Pollmann-Büttner model on r2SCAN, with the ions' screening predicts that CaSnN2 in P63/mmc has a direct exciton binding energy including phonon screening of 0.006 eV and a direct-exciton radius r_exc including lattice polarization of 56.4 Å.
Pollmann-Büttner model on r2SCAN+rVV10, with the ions' screening gives SnNa2Se3 in P2_1/c, No. 14 a direct exciton binding energy including phonon screening of 0.0560 eV and a direct-exciton radius r_exc including lattice polarization of 14.6 Å.
Pollmann-Büttner model on r2SCAN+rVV10, with the ions' screening predicts that TlRbBr2 in P4/mmm, No. 123 has a direct exciton binding energy including phonon screening of 0.0469 eV and a direct-exciton radius r_exc including lattice polarization of 13.8 Å.
Pollmann-Büttner model on PBEsol, with the ions' screening predicts that lithium indium sulfide in Pmc2_1, No. 26 has a direct exciton binding energy including phonon screening of 0.0543 eV and a direct-exciton radius r_exc including lattice polarization of 16.5 Å.